tetragonal (P42/nmc) ZrO2 with Y on 6.25% of the cation sites and compensating vacancies on 1.56% of the O sites, clamped to the polar phase's (001) plane at +1% biaxial strain, in its own lowest orientation, one quasi-random Zr30Y2O63 cell | r²SCAN+rVV10 | mean Bader charge of Y: 2.27 e | mean Bader charge of Zr: 2.69 e | mean Bader charge of O: -1.35 e